## Mo3Al [Pm-3n], Be migration by the vacancy mechanism, starting from Be on Mo's site and a vacancy of Mo, whose lowest pair has Be moved to Al's site
RPBE on r²SCAN geometries results
remark: not checked against measurements; the host rearranges differently round the pair and the lone vacancy
solute–vacancy binding enthalpy at 0 K (positive when the pair is bound): 0.66 eV

## Os-Al compound OsAl [#221], K diffusion via vacancies, on Os's site, paired with a vacancy of Os
RPBE on r²SCAN geometries results
remark: not checked against measurements
solute–vacancy binding enthalpy at 0 K (positive when the pair is bound): 0.72 eV